When sodium bismuth hafnium oxide (NaBiHf2O6) (#44) (-2% uniaxial strain along [001]) is calculated with HISS+SOC, the V/N is 13 Å³ per atom.
We ran WC on intermetallic NiPd2Zn (#225) and found that its net magnetization is 0.1 μB per atom.
We ran rSCAN on lithium mercury aluminum selenide (LiHg2AlSe4) (#82) and found that its theoretical bandgap energy is 1.4 eV.
We ran SevenNet-0 (machine-learned potential) on intermetallic MgZrPtAg (#216) and found that its bulk modulus B is 122 GPa.